Computed values

Crystal	Symmetry	System	Functional	Remark	Result
orthorhombic LaAg2 intermetallic	Imma, #74	-	DFT-r2SCAN	without LO-TO splitting	ω_max(Γ) 151 cm^-1
BiIn2Se4	Imma	-	r2SCAN+rVV10	-	average on-site harmonic force constant for bismuth 81 N/m; average on-site harmonic force constant for indium 81 N/m; average on-site harmonic force constant for selenium 72 N/m
zincblende beryllium sulfide	-	mobile electrons	r2SCAN with spin–orbit coupling	-	(PF/τ)_max (300 K) 8.7 ×10¹⁰ W/(m K² s); (PF/τ)_max (600 K) 24 ×10¹⁰ W/(m K² s); (PF/τ)_max (900 K) 44 ×10¹⁰ W/(m K² s)
orthorhombic Ba2OI2	Ibam, #72	at T = 600 K	r2SCAN+rVV10	-	median group speed of heat-carrying modes in the direction of best heat conduction 1.5 km s⁻¹; median lifetime of the phonons responsible for heat conduction along the easiest heat-flow direction 2.0 ps
La2MgPdO6	R-3	-	DFT-r2SCAN	-	average on-site harmonic force constant for lanthanum 170 N/m; average on-site harmonic force constant for magnesium 191 N/m; average on-site harmonic force constant for palladium 643 N/m; average on-site harmonic force constant for oxygen 181 N/m
tetragonal niobium vanadium oxide Nb2VO6	P4_2/mnm, #136	-	r2SCAN+U	has imaginary modes; without LO-TO splitting	ω_max(Γ) 793 cm^-1
tetragonal vanadium tungsten oxide VWO4	I4_1md, #109	-	r2SCAN+U	-	size of the spin moment per vanadium atom with spin-orbit interaction included 1.55 μ_B; size of the spin moment per tungsten atom with spin-orbit interaction included 0.49 μ_B; total spin moment (SOC included) 2.98 μB per formula unit
orthorhombic Na2SrMgBi2 intermetallic	Pmc2_1, #26	at T = 300 K	r2SCAN+rVV10	-	ω at 50% κ_ph accumulation (100 nm grains) 33 cm^-1; ω at 90% κ_ph accumulation (100 nm grains) 102 cm^-1